Computed values

Crystal & Space group & Case & Theory & Remark & Result \\
\hline
monoclinic Sn$_{2}$Si$_{3}$ & Cm & antimony at the tin position (SbSn) (site 1 of 4), 1 out of 12 & PBEsol & - & substitution energy 0.60 eV \\
hexagonal Ta$_{4}$Rh$_{3}$ & P6/mmm & neutral oxygen at an interstitial site ($\mathrm{O_{i}}$), Ta-rich limit, 28-atom supercell & HSE06 & doubtful: it includes the strain energy of another functional's geometry & E$_{f}$ -2.56 eV \\